formula, space group, case, functional, lowest zone-centre optic mode frequency (negative when imaginary) [cm⁻¹]
LuLaMgS4, "I4mm, no. 107", -, MACE-MPA-0 (machine-learned potential), -109.5
SnSi3, P-4m2, -1.5% biaxial strain in the (001) plane, PET-OMat-S (machine-learned potential), 95.70
CuNb, "P-6m2, no. 187", -, DFT-LDA, 123.7
In3P2Sb, I-4m2, at 1.5 GPa, SevenNet-l3i5 (machine-learned potential), 49.82
CrMoW2N4, "P-3m1, no. 164", -, SevenNet-0 (machine-learned potential), -138.6
SiGe, "P-3m1, no. 164", -, GFN1-xTB (tight binding), 67.40
half-Heusler MgNiBi, F-43m, -, GGA-PBE, 147.3
Al2Co3Mn3N2, "Pmmm, no. 47", -, MACE-MPA-0 (machine-learned potential), 102.5